Simulation summary

According to r2SCAN, Ta3In [P4/mmm] (+2.4% uniaxial strain along [001], other dimensions held) has a density of states within about 0.2 eV of the Fermi level of 0.526 states/eV per atom, a mean Fermi velocity of 4.024 10⁵ m/s, a Drude plasma energy (mean over directions) of 3.888 eV, a Drude plasma energy (in the basal plane) of 4.352 eV, a Drude plasma energy (along c) of 2.730 eV and a resistivity times mean free path, ρλ (mean over directions) of 16.64 10⁻¹⁶ Ω m².

According to MS0, Sr2LuAgF8 [I4/mmm] has a volume of 15 Å³ per atom.

At the r2SCAN level, NbSi4C5 [Imm2] shows an energy of formation of -0.1 eV per atom.

At the OFR2 level, MgScCo₃Ni [R3m] shows a density of states within about 0.4 eV of the Fermi level of 0.899 states/eV per atom, a spin polarisation near the Fermi level of -43.15 % and a largest spin moment on one atom of 1.347 μB.

At the LDA level, Ni4AgSb [C2/m] shows a calculated band gap of 0.0 eV.

According to PBE0-1/3, Ba₂InRh₃O₈ [R3m] has a bulk modulus of 131 GPa.

According to HSE03, Fe₂O₅ [C2/m] (at the lattice parameters of Ru₂O₅) has a density of states within about 0.2 eV of the Fermi level of 0.097 states/eV per atom, a spin polarisation near the Fermi level of 65.59 % and a largest spin moment on one atom of 3.382 μB.

According to LDA, LaYTl₂Te₄ [P2/m] has a hole mass (harmonic mean over directions) of 0.245 m_e.

According to r2SCAN, TiNbAu [P4/nmm] (+2.4% uniaxial strain along [100]) has a lattice constant c of 9.186 Å, a density of 10.77 g/cm³, a mean distance to the nearest neighbour of 2.770 Å, a shortest distance from Nb to its first shell of neighbours of 2.803 Å, a longest distance from Nb to its first shell of neighbours of 3.419 Å and a mean transverse strain of -0.809 %.

According to PBEsol, MoZn [P2₁/m] has a volume of 14 Å³ per atom.

At the PBEsol level, SrMoIr [P4/nmm] shows a resistivity times mean free path, ρλ (in the basal plane) of 9.914 10⁻¹⁶ Ω m², a resistivity times mean free path, ρλ (along c) of 69.65 10⁻¹⁶ Ω m², a Poisson's ratio (Hill average) of 0.317, a longitudinal speed of sound in a polycrystal of 3.709 km/s, a transverse speed of sound in a polycrystal of 1.918 km/s and an elastic Debye temperature of 222.8 K.

At the r²SCAN+SOC level, MgCu₄Tl [F-43m] shows a calculated band gap of 0.0 eV.

According to PBEsol, RbAgNa₂SeS [Imm2] (remark: without LO-TO splitting) has a top optical phonon of 264 cm⁻¹.

At the r2SCAN level, MgYAuGa [F-43m] shows a lowest optical phonon at the zone centre (negative if imaginary) of 83.06 cm⁻¹, an electron-phonon coupling constant λ of 0.433 and an electrons' mean free path at 300 K of 9.318 nm.

According to r2SCAN, InGa₄P₃As₂ [R3m] has a mean electron mass of 0.12 electron masses.

According to HSE06, Sr₄Ir₄CdInSi₂ [I4mm] has an energy of formation of -0.6 eV per atom.

According to r2SCAN, W₈Al₃B [P422] has a lowest optical phonon at the zone centre (negative if imaginary) of 82.90 cm⁻¹.

According to r2SCAN, Y₂AsO₂ [I4/mmm] has an energy of formation of -3.0 eV per atom.

At the r2SCAN level, RbFeSe₂ [I-4m2] (remark: not the ground state; doubtful: it relaxed to a cell whose proportions differ from the given one's by over 8%; without LO-TO splitting) shows a top optical phonon of 256 cm⁻¹.

At the r2SCAN level, MgHg2Zn5S8 [P3m1] shows a volume of 21 Å³ per atom.

According to PBEsol, Rh₂Ni₃ [I4/mmm] has a density of states within about 0.2 eV of the Fermi level of 1.920 states/eV per atom, a spin polarisation near the Fermi level of -13.89 %, a shear modulus (Hill average) of 104.1 GPa, a Young's modulus (Hill average) of 272.9 GPa, an elastic constant C11 of 401.5 GPa and an elastic constant C12 of 153.3 GPa.

According to PBEsol, Ga₂Al₂As₃Sb [Cmm2] has an energy of formation of -0.3 eV per atom.

At the PBEsol level, Au₂In [Fd-3m] shows a density of states within about 0.2 eV of the Fermi level of 0.432 states/eV per atom.

At the SevenNet-0 (machine-learned potential) level, KLaTi₂O₆ [C2/m] shows an energy of formation of -3.1 eV per atom.